| formula | symmetry | system | theory | remark | result |
|---|---|---|---|---|---|
| Fe-Co-Au compound Fe2CoAu | P4/mmm | - | DFT-PBE | doubtful | lattice constant c 5.619 Å; average nearest-neighbor distance ⟨dNN⟩ 2.497 Å |
| SiSn | R3m | uniaxial strain ε = -1.5% along [11-20] | DFT-PBE | - | lattice constant c 53.02 Å; crystallographic density Dx 4.402 g cm⁻³; average nearest-neighbor distance ⟨dNN⟩ 2.553 Å; minimum first-shell coordination distance d_min of Sn 2.602 Å; distance from Sn to its farthest first-shell neighbor 2.877 Å; mean ε_trans 0.397 % |